| formula | space group | case | method | remark | result | expt. |
|---|---|---|---|---|---|---|
| NiTiB6N6F6 | P312 | - | HSE06 | - | computed minimum direct band gap 1.75 eV | - |
| hexagonal Ta2N | P-31m | - | r²SCAN | - | total magnetic moment per atom 0.00 μ_B/atom | - |
| Co12Ni | R-3 | - | r²SCAN | - | modulus of rigidity (G) 99 GPa; E-modulus 257 GPa | - |
| WBC | Pnma | - | r²SCAN | - | total magnetic moment per atom 0.00 μ_B/atom | - |
| Lu2BeO4 | I4/mmm | - | r²SCAN | - | modulus of rigidity (G) 132 GPa; E-modulus 329 GPa | - |
| SrThN2 | R-3m | - | HSE06 | - | computed Eg 1.90 eV | - |
| LuBiMn2Si2O10 | C2 | - | HSE06 | - | computed Eg 3.81 eV | - |
| LiCd2GaTe4 | I-42m | - | HSE06 | - | computed minimum direct band gap 2.08 eV; ρ 5.16 g/cm3 | - |
| VWN3 | Pmc2_1 | - | r²SCAN | - | ΔEf -0.77 eV per atom | - |
| CoRhBi2 | Pmm2 | double counting: fixed, bands: r2scan, kelvin: 600 | r²SCAN+DMFT at 600 K with a fixed double counting, paramagnetic | - | DMFT gap in the paramagnetic phase 0.0 eV; largest dynamically screened local magnetic moment along a single axis in the paramagnetic phase (DMFT) 0.70 μB; maximum instantaneous local moment along a single axis (DMFT) 1.57 μB | - |
| Ag4PtSe3 | P21/c | - | r²SCAN+rVV10 | - | cell volume per atom 19.6 Å^3/atom | - |
| NbB | I4_1/amd | (112) slab | r²SCAN | - | work function φ 4.12 eV | NbB (Cmcm): work function = 3.61 eV (298 K) |
| ZnGa2SiN4 | I-42m | - | r²SCAN | - | total magnetic moment per atom 0.00 μ_B/atom | - |
| VO2 | Cmcm | - | r²SCAN+U | - | maximum local moment m_max 1.47 μB; volume magnetization μ0M 0.00 T; energy advantage of parallel spin alignment over the best alternative arrangement -9 meV per magnetic atom | - |
| SrAl2O4 | P6_3 | - | r²SCAN | - | ρ 3.55 g/cm3; E_hull (compound itself excluded from the hull) 7 meV/atom; cohesive energy 6.22 eV per atom | - |
| LiGeTe2 | P-1 | - | r²SCAN+rVV10 | - | total magnetic moment per atom 0.00 μ_B/atom | - |
| MoTe | Cmcm | - | r²SCAN+rVV10 | - | ρ 6.64 g/cm3; E_hull (compound itself excluded from the hull) 262 meV/atom; cohesive energy 4.25 eV per atom; electronic DOS g(EF) 0.51 per eV per atom | - |
| Ca2RuO5 | P-1 | - | r²SCAN | - | maximum local moment m_max 0.88 μB; volume magnetization μ0M 0.00 T; energy advantage of parallel spin alignment over the best alternative arrangement -13 meV per magnetic atom | - |
| Li2AgF6 | C2/m | - | r²SCAN | - | computed Eg 0.51 eV | - |
| Zn5Cr2N7 | Cc | (11-1) slab | r²SCAN | - | specific surface energy 1.24 J m-2 | - |
| inverse Heusler Mn2CoSi | - | - | r²SCAN | - | maximum local moment m_max 3.08 μB; volume magnetization μ0M 0.78 T; modulus of the electron spin polarization P(EF) 100 % | - |
| Au2ZnGa3 | P4/nmm | (201) slab | r²SCAN | - | work function φ 4.40 eV | - |
| ErFe3N4 | P2_1 | - | r²SCAN | 4f moments left out | maximum local moment m_max 3.30 μB; volume magnetization μ0M 0.00 T | - |
| Mn7F12 | R-3 | - | HSE06 | - | computed Eg 2.72 eV | - |
| beta-Lu2Si2O7 | - | - | r²SCAN | - | compression modulus 160 GPa | - |
| GaSnSb | P6_3mc | - | HSE06 with spin-orbit coupling | - | SOC-included electronic gap at the HSE06 level 0.00 eV | - |
| AlRuO4 | I4_1md | - | r²SCAN | - | maximum altermagnetic splitting ΔE_max 0.78 eV; average altermagnetic spin splitting 0.180 eV; energy by which the lowest altermagnetic ordering is favored over its best non-AM competitor 13.8 meV per magnetic atom | - |
| NbWFe4 | P6_3mc | (11-20) slab | PBEsol | - | specific surface energy 3.32 J m-2 | - |
| AlSi5B23 | P1 | - | r²SCAN+rVV10 | - | ρ 2.45 g/cm3; E_hull (compound itself excluded from the hull) 19 meV/atom; cohesive energy 5.98 eV per atom | - |
| Ru2VO4F2 | Pmn2_1 | - | r²SCAN+U | - | E_hull (compound itself excluded from the hull) 69 meV/atom; electronic DOS g(EF) 0.19 per eV per atom | - |
| ScO2 | P4_2/nmc | - | r²SCAN | - | modulus of rigidity (G) 92 GPa; E-modulus 235 GPa | - |
| NaMoSi2O6 | C2/c | - | r²SCAN | - | total magnetic moment per atom 0.00 μ_B/atom | - |